Computed values

GaZn2LiO4 (space group I-42m, no. 121) was studied in DFT (PBEsol), where its static εr equals 8.